DFT results

Within r²SCAN, a C-on-N substitution (site 1 of 5) in Ga₃Al₃N₅P [Cm] (substituted fraction x = 1/15) is found to have a substitution energy of 1.95 eV.
Within HSE06, Sn substituting for Ga in GaAl3As2Sb2 [P-4m2] (1 in 4) is found to have a theoretical widest gap near the Fermi level of 1.221 eV and a theoretical gap between filled and empty levels of 0.000 eV.
Within r²SCAN, a Cd₅SSe₄(100) slab [I4̄] (4.8 Å thick film) is found to have a surface energy of 0.56 J/m2.
Within HSE06, a SrO₃(010) slab [Aea2] (12.9 Å thick film) is found to have an electron affinity of 0.98 eV.
Within r²SCAN, the (110) surface of VWSn [I4/mmm] (4.5 Å film) (remark: doubtful) is found to have a surface energy of 1.80 J/m2.
BeHgS₂ [Pmn2₁] was studied in HSE06, where its lattice constant a equals 3.714 Å, its lattice constant b equals 7.698 Å, its lattice constant c equals 5.367 Å, its density equals 5.924 g/cm³, its mean distance to the nearest neighbour equals 2.196 Å and its shortest distance between two atoms equals 2.076 Å.
CaAl₂Te₄ [Cccm] was studied in r²SCAN, where its lattice constant a equals 6.756 Å, its lattice constant b equals 11.56 Å and its lattice constant c equals 11.56 Å.
A neutral missing Cr atom in chromium dinitride [P6̄m2] (simulation box of 36 atoms) was studied in TM, where its theoretical gap between filled and empty levels equals 0.000 eV.
Within PBEsol+D3(BJ), HgGeSe [Pmn2₁] is found to have a theoretical band gap of 0.00 eV.
An In-on-Cd substitution (site 1 of 3) in Mg₃Cd₃Se₂Te₄ [P3m1] (substituted fraction x = 1/9) was studied in r²SCAN (remark: doubtful: the moment doesn't fit the electron count, so bands are partly filled on this k-mesh), where its net spin moment of the cell equals 0.778 μB and its largest spin moment on one atom equals 0.183 μB.
A neutral missing P atom (site 2 of 2) in Al₄NP₂As [Pmm2] (32-atom supercell, referenced to the pure elements) was studied in vdW-DF (remark: doubtful: it includes the strain energy of another functional's geometry), where its formation energy equals 3.10 eV.
A neutral Pd-on-Mg antisite defect in MgPt₆Pd [Fm3̄m] (simulation box of 32 atoms) was studied in r²SCAN, where its mean outward shift of the defect site's first shell of neighbours equals 0.011 Å and its largest shift of a host atom equals 0.011 Å.
Ge substituting for In in LaZn2In [Pmma] (1 in 8) was studied in PBEsol, where its density of states within about 0.4 eV of the Fermi level equals 0.476 states/eV per atom.
The (0001) surface of Ta2W2Mo [R-3m] (13.7 Å film) was studied in HSE06, where its work function equals 3.73 eV.
Within BEEF-vdW, MgHf₅N₆ [C2/m] (remark: doubtful: it includes the strain energy of another functional's geometry) is found to have a formation energy of -1.61 eV/atom.
Bi2Te3-type In2Te3 [R-3m] was studied in PBEsol, where its density of states within about 0.4 eV of the Fermi level equals 0.370 states/eV per atom.